Simulation summary

Q: What does optB88-vdW on rev-vdW-DF2 geometries give for an ordered monolayer of the phosphonic acid C4H11O3P (R-PO(OH)2 → RPO3* + H2, R = butyl) on bare Cu(100) (3.94 molecules per nm², 1 per cell) (remark: not checked against measurements)?
A: The average reaction energy per adsorbate (uncoated surface and gas as reference, negative = favourable) is -1.82 eV.

Q: What does rev-vdW-DF2 give for an ordered monolayer of the carboxylic acid C12H24O3 (R-COOH → RCOO* + H*, R = 11-hydroxyundecyl, H* on a surface anion) on adsorbate-free monoclinic HfO2(-111) surface (2.29 molecules per nm², 1 per cell) (remark: not checked against measurements)?
A: The average reaction energy per adsorbate (uncoated surface and gas as reference, negative = favourable) is -3.36 eV and the monolayer formation energy per unit area from the uncoated surface and the gas (negative if favourable) is -7.7 eV/nm².